First-principles data

- single Ni adatom on freestanding single-layer h-BN with an B-centred tetravacancy (central B and its three neighbours removed), as adsorbed: r²SCAN+rVV10 Bader charge of Ni -0.07 e, Hirshfeld moment on Ni 0.00 Bohr magnetons, total spin moment M_tot 0 Bohr magnetons, r_min(Ni–B) 1.90 Å
- *Al(C2H5)2(CH3) → *Al(C2H5)(CH3) + *C2H5 on the Al-terminated (110) facet of Al3Ta: rev-vdW-DF2 (remark: this method puts whole depositions too far uphill) reaction energy at infinite separation of the adsorbed species 0.14 eV
- amorphous InGaZnO4 cooled from the melt at 270 K/ps, H atom (neighbours Ga at 1.58 Å (which has 3 O); nearest O at 2.78 and 2.79 Å) at an O vacancy holding one H (charge +1; as H on metal; the missing O was bonded to 2 In and 1 Ga; nearest metals Ga at 1.9 Å, In at 2.1 Å, In at 2.5 Å, Ga at 3.5 Å and In at 3.5 Å): HSE06 on r²SCAN geometries (remark: such values missed their lab check, which had only other elements; a learned potential made the glass) quadrupolar coupling C_Q(²H) 0.072 MHz, electric field gradient asymmetry parameter 0.08
- T-phase (P42/nmc) Hf0.5Zr0.5O2 (101) film with 6 layers of metal ions and vacuum on both sides, indexed on a 3.6 × 3.6 × 5.2 Å cell, Hf and Zr in alternate planes, bare, doped with 1 Ti for Hf per 45 Å² cell, dopants in the second cation layer: r²SCAN+rVV10 (remark: not checked against measurements) ECN_av(Ti) 4.7, mean Ti bond distance 1.927 Å, mean Ti Bader charge 2.33 e, average change in host bond vectors far from the dopant sites 0.02 Å
- formation of surface-bound Al(Me-amd) and C2H5 species from adsorbed Al(Me-amd)(C2H5) on the Al/Sc-terminated (111) facet of Al3Sc, Me-amd: N,N'-dimethylacetamidinate: optB88-vdW//rev-vdW-DF2 (remark: the same calculation in rev-vdW-DF2 missed its lab check) transition-state energy relative to the adsorbed reactant 1.18 eV
- fragmentation of surface-bound SiH into adsorbed H and Si atoms on the Si-terminated (011) facet of IrSi (Miller indices for b < a < c): harmonic transition-state theory on RPBE//rev-vdW-DF2 (remark: no saddle, as the path falls straight to the products) log10 of the rate constant of the forward reaction in s⁻¹ at 200 °C 8.9, log10 of the rate constant of the forward reaction in s⁻¹ at 300 °C 9.6, log10 of the rate constant of the forward reaction in s⁻¹ at 400 °C 10.1, log10 of the backward rate constant in site⁻¹ s⁻¹ at 300 °C and unit coverages 9.0
- N substituting for one Rh atom at a depth of 4.0 Å in Rh(110), N shifts off the site during geometry optimization: BEEF-vdW on rescaled rev-vdW-DF2 geometries (remark: the same calculation in rev-vdW-DF2 missed its lab check on pure metals) energy change on replacing one rhodium atom with nitrogen drawn from gaseous NH3 less 3/2 H2, the removed atom going to solid rhodium 3.48 eV, impurity segregation energy, E(this site) − E(same site type 5.2 Å deep) 0.06 eV
- gas-phase reaction AlH2(NMe2) → AlH3 + MeN=CH2: transition-state theory on CCSD(T)//PBE0-D3(BJ) (remark: not checked against measurements; the saddle lies below the separated products) base-10 logarithm of the high-pressure limiting rate constant (in s⁻¹) at 200 °C -4.7, base-10 logarithm of the high-pressure limiting rate constant (in s⁻¹) at 300 °C -1.5, base-10 logarithm of the high-pressure limiting rate constant (in s⁻¹) at 400 °C 0.7